Calculated properties

crystal, symmetry, method, result
Ba2Pd2Ga, "C2/c, monoclinic", r²SCAN, permittivity at 633 nm (ε1) -3.9; permittivity at 633 nm (ε2) 15
Ag3Te2Cl2, "C2/m, monoclinic", r2SCAN+rVV10, interband ε2 (3 eV) 5.0; interband ε2 (5 eV) 6.3
KY(SO4)2, "R-3, rhombohedral", r²SCAN, "electrons per atom (filled shells, K 3p) 6.0; band centre from the valence band top (filled shells, K 3p) -10.72 eV; electrons per atom (filled shells, Y 4d) 1.1; band centre from the valence band top (filled shells, Y 4d) -4.01 eV; electrons per atom (filled shells, S 3p) 1.2; band centre from the valence band top (filled shells, S 3p) -5.95 eV"
ScRuIn2, "Cmcm, orthorhombic", r²SCAN, volume 19.8 Å³/atom
TlTcH2Cl8, C2/m, r2SCAN+rVV10, mean Bader charge (Tl) 1.05 e; mean Bader charge (Tc) 1.70 e; mean Bader charge (H) 0.39 e; mean Bader charge (Cl) -0.44 e
Ba2ZnBi2, "Ibam, orthorhombic", r2SCAN+rVV10, mean Bader basin volume (Ba) 31.3 Å³; mean Bader basin volume (Zn) 18.2 Å³; mean Bader basin volume (Bi) 52.6 Å³
C14H11FN2OS, "P-1, triclinic", r2SCAN+rVV10 shifted to the HSE06 gap, refractive index at long wavelengths 1.81; electronic permittivity 3.29; refractive index at 589 nm 1.88; birefringence at long wavelengths 0.375; birefringence at 589 nm 0.437; Abbe number 16
Sr2NiPdP2, "P-6m2, hexagonal", r²SCAN, mean Bader charge (Sr) 1.41 e; mean Bader charge (Ni) -0.21 e; mean Bader charge (Pd) -0.57 e; mean Bader charge (P) -1.02 e